Task: estimate the rSCAN result for a (001)-oriented surface of periclase (MgO) (t_film = 10.5 Å).
Answer: E_vac − E_VBM 5.54 eV
As measured, MgO (Fm-3m) has an ionisation energy of 9.1 eV (UPS).

Task: estimate the r2SCAN meta-GGA result for a neutral carbon vacancy (VC) (site 4 of 4) in ordered Si₂.₅Ge₀.₅C₂ [Cm] (30-atom host supercell, chemical potentials taken from the elemental phases).
Answer: E_form 1.35 eV

Task: estimate the MS2 result for a two-dimensional (2D) nanosheet of SrHfSe₆.
Answer: calculated bandgap 0.00 eV

Task: estimate the DFT (PBEsol) result for a (110)-oriented surface of γ-CuCl (t_film = 7.5 Å).
Answer: specific surface energy 0.03 J/m2

Q: What does r2SCAN meta-GGA give for Li₃In [I4/mmm]?
A: The lattice parameter a is 4.195 angstrom and the lattice parameter c is 8.332 angstrom.

Q: What does HSE06 hybrid DFT give for a (100)-oriented surface of In₃PAs₂ [I4̄m2] (t_film = 8.5 Å)?
A: The electron affinity χ is 3.76 eV.

Q: What does DFT (PBEsol) give for the (0001) surface of Pt2Sn3 [P63/mmc] (13.0 Å film)?
A: The specific surface energy is 0.88 J/m2.

Q: What does DFT (PBEsol) give for a two-dimensional (2D) nanosheet of TaSn₃Se₈ [P2/m] (1-layer slab)?
A: The calculated bandgap is 0.00 eV.

Q: What does r2SCAN meta-GGA give for a (110)-oriented surface of Cs₂MoTlF₆ [Fm3̄m] (t_film = 13.5 Å)?
A: The average nearest-neighbor distance is 2.288 angstrom, the vertical distance between the film's topmost and bottommost nuclei is 12.06 angstrom and the shortest interatomic contact is 2.018 angstrom.

Task: estimate the DFT-LDA result for a neutral tellurium vacancy (VTe) (site 1 of 2) in Zr₃Se₄Te₂ [P3m1] (36-atom host supercell, chemical potentials taken from the elemental phases) (remark: doubtful: it includes the strain energy of another functional's geometry).
Answer: E_form 3.05 eV

Task: estimate the r2SCAN meta-GGA result for a two-dimensional (2D) nanosheet of ordered CrI₀.₅ClBr₁.₅ (remark: doubtful).
Answer: conduction-band effective mass 5.23 m_e

Task: estimate the DFT (PBE) result for the (010) surface of HfTiSi2 [P21/m] (3.7 Å film) (remark: doubtful: it includes the strain energy of another functional's geometry).
Answer: specific surface energy 1.97 J/m2